At the DFT (r2SCAN) level, the (0001) surface of NiIr2F9 in P321 (ending in half a plane of F over Ir, 3 F and Ni) shows a sphere-integrated magnetic moment of the topmost nickel atoms of 1.67 Bohr magnetons. According to r2SCAN+U+rVV10, the (001) surface of V2O3(OH)2 in C2/m (ending in H over O) has a sphere-integrated magnetic moment of the topmost vanadium atoms of 0.80 Bohr magnetons. According to DFT (r2SCAN), the CsCl-type CuGd (111) surface (half a plane of Cu termination above Gd) has a sphere-integrated magnetic moment of the topmost gadolinium atoms of 7.20 Bohr magnetons. At the DFT (r2SCAN) level, the (100) surface of Np2Se5 in P42/nmc (ending in Se over Np2Se3) shows a sphere-integrated magnetic moment of the topmost neptunium atoms of 3.33 Bohr magnetons. According to r2SCAN+rVV10, the C$_{18}$H$_{20}$N$_{4}$NiO$_{6}$ (001) surface in #2 (H termination above H, C, H, N, 2 C, CH, 2 C and N) has a sphere-integrated magnetic moment of the topmost nickel atoms of 1.66 Bohr magnetons. According to r2SCAN+U, the (10-14) surface of La2CoFeO6 in R-3 (ending in 2 O over La2CoFeO2) has a sphere-integrated magnetic moment of the topmost iron atoms of 3.74 Bohr magnetons. According to DFT (r2SCAN), the (10-10) surface of TaMnSi in P-62m (ending in Ta over Si) has a sphere-integrated magnetic moment of the topmost manganese atoms of 3.43 Bohr magnetons. According to DFT (r2SCAN), the FeRh$_{2}$Sb (101) surface in #139 (half a plane of Sb termination above Rh) has a sphere-integrated magnetic moment of the topmost iron atoms of 3.37 Bohr magnetons. At the r2SCAN+U level, the SrMnC$_{2}$O$_{6}$ (0001) surface in #148 (half a plane of Mn termination above CO$_{3}$) shows a sphere-integrated magnetic moment of the topmost manganese atoms of 3.99 Bohr magnetons. According to r2SCAN+U, the rutile MnF$_{2}$ (110) surface (F termination above Mn$_{2}$F$_{2}$) has a sphere-integrated magnetic moment of the topmost manganese atoms of 4.17 Bohr magnetons. According to DFT (r2SCAN), the MoTiN$_{2}$ (110) surface in #123 (MoTiN2 termination above MoTiN2) has a sphere-integrated magnetic moment of the topmost molybdenum atoms of 0.11 Bohr magnetons. According to DFT (r2SCAN), the (11-2) surface of La11V4O26 in P-1 (ending in O (out of 6 O) over 5 O (out of 6 O) and 2 O) has a sphere-integrated magnetic moment of the topmost vanadium atoms of 0.00 Bohr magnetons. According to r2SCAN+U, the (100) surface of GeVO4 in Cmmm (ending in O over GeVO2) has a sphere-integrated magnetic moment of the topmost vanadium atoms of 0.69 Bohr magnetons. According to r2SCAN+U+rVV10, the CrBr$_{2}$ (100) surface in #12 (Br termination above Cr) has a sphere-integrated magnetic moment of the topmost chromium atoms of 3.54 Bohr magnetons. At the DFT (r2SCAN) level, the GaCo$_{6}$Mn$_{5}$ (100) surface in #65 (GaCo6Mn5 termination above GaCo6Mn5) shows a sphere-integrated magnetic moment of the topmost manganese atoms of 3.52 Bohr magnetons and a sphere-integrated magnetic moment of the topmost cobalt atoms of 1.71 Bohr magnetons. At the DFT (r2SCAN) level, the (10-1) surface of Zr4Co2In5 in P2/m (ending in In over In) shows a sphere-integrated magnetic moment of the topmost cobalt atoms of 0.94 Bohr magnetons. According to DFT (r2SCAN), the (102) surface of BaLa2CoS5 in I4/mcm (ending in La over S) has a sphere-integrated magnetic moment of the topmost cobalt atoms of 2.26 Bohr magnetons. At the r2SCAN+U level, the VTaCa$_{2}$O$_{6}$ (010) surface in #14 (2 O termination above Ca) shows a sphere-integrated magnetic moment of the topmost vanadium atoms of 1.32 Bohr magnetons. At the DFT (r2SCAN) level, the CuNi (01$\bar{1}$2) surface in #166 (CuNi termination above CuNi) shows a sphere-integrated magnetic moment of the topmost nickel atoms of 0.90 Bohr magnetons. According to r2SCAN+U, the beta-Ni$_{2}$As$_{2}$O$_{7}$ (111) surface (O termination above O and Ni) has a sphere-integrated magnetic moment of the topmost nickel atoms of 1.68 Bohr magnetons. According to DFT (r2SCAN), the triclinic Mo$_{2}$GdKO$_{8}$ (01$\bar{1}$) surface (O termination above 2 O) has a sphere-integrated magnetic moment of the topmost gadolinium atoms of 6.84 Bohr magnetons. At the r2SCAN+U level, the MoScO$_{4}$ (110) surface in #60 (O termination above Mo) shows a sphere-integrated magnetic moment of the topmost molybdenum atoms of 0.44 Bohr magnetons. According to r2SCAN+U, the MoCuF$_{6}$ (010) surface in #2 (F termination above F and F) has a sphere-integrated magnetic moment of the topmost copper atoms of 0.73 Bohr magnetons and a sphere-integrated magnetic moment of the topmost molybdenum atoms of 0.98 Bohr magnetons. At the DFT (r2SCAN) level, the MnCu$_{3}$S$_{4}$ (001) surface in #121 (half a plane of Cu termination above 2 S) shows a sphere-integrated magnetic moment of the topmost manganese atoms of 2.90 Bohr magnetons. According to DFT (r2SCAN), the NiPS (210) surface in #198 (S (out of PS) termination above Ni, P (out of PS) and PS) has a sphere-integrated magnetic moment of the topmost nickel atoms of 0.01 Bohr magnetons. According to DFT (r2SCAN), the Ce$_{5}$C$_{6}$Br$_{3}$ (31$\bar{4}$) surface in #12 (2 Ce termination above CeC$_{6}$Br$_{3}$) has a sphere-integrated magnetic moment of the topmost cerium atoms of 0.95 Bohr magnetons. According to r2SCAN+U, the (11-2) surface of MnVF5 in C2/c (ending in 2 F over F) has a sphere-integrated magnetic moment of the topmost manganese atoms of 4.19 Bohr magnetons and a sphere-integrated magnetic moment of the topmost vanadium atoms of 1.54 Bohr magnetons. At the DFT (r2SCAN) level, the SnCoY (101) surface in #62 (YSn termination above Y, Co and Sn) shows a sphere-integrated magnetic moment of the topmost cobalt atoms of 1.67 Bohr magnetons. At the DFT (r2SCAN) level, the (010) surface of FePt5 in Cmmm (ending in 2 Pt over FePt) shows a sphere-integrated magnetic moment of the topmost platinum atoms of 0.34 Bohr magnetons and a sphere-integrated magnetic moment of the topmost iron atoms of 3.58 Bohr magnetons. At the DFT (r2SCAN) level, a (103)-oriented surface of Cr2DySi2 in I4/mmm (top layer Cr, then Si) (remark: 4f moments left out) shows a sphere-integrated magnetic moment of the topmost chromium atoms of 3.38 Bohr magnetons. At the r2SCAN+U level, the (010) surface of NbVO4 in C2/m (ending in half a plane of NbVO4 over NbVO4) shows a sphere-integrated magnetic moment of the topmost vanadium atoms of 1.44 Bohr magnetons. At the r2SCAN+rVV10 level, the (20-3) surface of Mn2TaS6 in C2/m (ending in S (out of TaS2) over S (out of MnS2), MnS (out of MnS2), TaS (out of TaS2) and S) shows a sphere-integrated magnetic moment of the topmost manganese atoms of 3.45 Bohr magnetons.